HSE06 (partly with r2SCAN force constants) + T-matrix and Boltzmann transport predicts that nickel at the carbon position (Ni_C) in 4H-carborundum [P6₃mc, #186] (polytype 4H, site C(k), defect charge +2, Ni relaxed off-site (akin to interstitial + adjacent vacancy), defect density 1e20 cm^-3, scattering by free carriers excluded, direction-averaged) (remark: the same calculation in r2SCAN missed its lab check on dopants that give free carriers; the defect's scattering is probably a little low; from a small supercell, whose images affect the defect strongly) has a lattice thermal conductivity κL at 300 K including only the force-constant perturbation of the defect of 173 W/m·K.